{"formula": "splitting of chemisorbed CH₂CH₂N(CH₂)CH₂ into adsorbed CH₂CHN(CH₂)CH₂ and a hydrogen adatom on Al-terminated Ni₂Al₃(101̄1)", "xc": "harmonic transition-state theory on rev-vdW-DF2", "remark": "this method missed its lab check on barriers", "log10 of the forward rate constant in s⁻¹ (200 °C)": 4.0, "log10 of the forward rate constant in s⁻¹ (300 °C)": 5.6, "log10 of the forward rate constant in s⁻¹ (400 °C)": 6.8, "log10 of the backward rate constant in s⁻¹ (300 °C, per site at unit coverages)": 5.0}
{"formula": "reaction Rh(EtCp)(cod)* → Rh(cyclo[CH2CH2CHCHCH2CHCHCH])(EtCp)* + H* on Rh(111) precovered with 5.7 CO per nm²", "case": "1.57 nm² cell, cod: 1,5-cyclooctadiene", "xc": "harmonic transition-state theory on optB88-vdW//rev-vdW-DF2", "remark": "the same calculation in rev-vdW-DF2 missed its lab check on clean surfaces' barriers; the barrier may be too high, as the path starts above the reactants' lowest state; may be too fast, as any rise to the separated fragments isn't counted", "log10 of the forward rate constant in s⁻¹ (200 °C)": 5.2, "log10 of the forward rate constant in s⁻¹ (300 °C)": 6.6, "log10 of the forward rate constant in s⁻¹ (400 °C)": 7.7}
{"formula": "reaction Ru(Me-amd)2(CO)2* → Ru(CH3NC(CH3)NCH2)(Me-amd)(CO)2* + H* on Ru(0001)", "case": "Me-amd: N,N'-dimethylacetamidinate", "xc": "harmonic transition-state theory on rev-vdW-DF2", "remark": "this method missed its lab check on barriers", "log10 of the forward rate constant in s⁻¹ (200 °C)": 9.9, "log10 of the forward rate constant in s⁻¹ (300 °C)": 10.5, "log10 of the forward rate constant in s⁻¹ (400 °C)": 10.9, "log10 of the backward rate constant in s⁻¹ (300 °C, per site at unit coverages)": 5.5}
{"formula": "RuCl₂(CO)₃* + AlH₃* -> RuCl(CO)₃* + AlH₃Cl* on Al/Ru-terminated RuAl (110)", "xc": "harmonic transition-state theory on optB88-vdW//rev-vdW-DF2", "remark": "the same calculation in rev-vdW-DF2 missed its lab check on barriers; a much lower path may exist; the path's real top is probably higher; only an estimate, as no saddle converged", "log10 of the forward rate constant in s⁻¹ (200 °C, per site at unit coverages)": -8.3, "log10 of the forward rate constant in s⁻¹ (300 °C, per site at unit coverages)": -4.5, "log10 of the forward rate constant in s⁻¹ (400 °C, per site at unit coverages)": -1.8, "log10 of the backward rate constant in s⁻¹ (300 °C, per site at unit coverages)": -6.7}
{"formula": "reaction IrCp(CO)2* → Ir(CO)2* + (Cp)* on Ir(111)", "xc": "harmonic transition-state theory on r²SCAN+rVV10//rev-vdW-DF2", "remark": "the same calculation in rev-vdW-DF2 missed its lab check on barriers; an adsorbate's ring lies on the surface, and has nearly left its metal", "log10 of the forward rate constant in s⁻¹ (200 °C)": 9.0, "log10 of the forward rate constant in s⁻¹ (300 °C)": 9.7, "log10 of the forward rate constant in s⁻¹ (400 °C)": 10.2}
{"formula": "Langmuir–Hinshelwood step MoCl₅* + Al* → MoCl₄* + AlCl* on the (321) surface of Mo precovered with 5.4 Al per nm²", "case": "in-plane cell area 1.11 nm²", "xc": "harmonic transition-state theory on optB88-vdW//rev-vdW-DF2", "remark": "the same calculation in rev-vdW-DF2 missed its lab check on clean surfaces' barriers; it may split as it lands; may be too fast, as any rise to the separated fragments isn't counted", "log10 of the forward rate constant in s⁻¹ (200 °C, per site at unit coverages)": 11.4, "log10 of the forward rate constant in s⁻¹ (300 °C, per site at unit coverages)": 11.7, "log10 of the forward rate constant in s⁻¹ (400 °C, per site at unit coverages)": 11.9}
{"formula": "the reaction CH3C(C)CH2* → CH2C(C)CH2* + H* on Al-terminated D023-ZrAl3(110)", "xc": "harmonic transition-state theory on rev-vdW-DF2", "remark": "this method missed its lab check on barriers", "log10 of the forward rate constant in s⁻¹ (200 °C)": 2.6, "log10 of the forward rate constant in s⁻¹ (300 °C)": 4.4, "log10 of the forward rate constant in s⁻¹ (400 °C)": 5.7, "log10 of the backward rate constant in s⁻¹ (300 °C, per site at unit coverages)": 3.6}
{"formula": "the reaction SiHN(CH3)2* → N(CH3)2* + SiH* on Si/Ti-terminated Ti5Si3(0001)", "xc": "harmonic transition-state theory on optB88-vdW//rev-vdW-DF2", "remark": "the same calculation in rev-vdW-DF2 missed its lab check on barriers; the program warned about an electronic state", "log10 of the forward rate constant in s⁻¹ (200 °C)": 3.7, "log10 of the forward rate constant in s⁻¹ (300 °C)": 5.5, "log10 of the forward rate constant in s⁻¹ (400 °C)": 6.7, "log10 of the backward rate constant in s⁻¹ (300 °C, per site at unit coverages)": 5.2}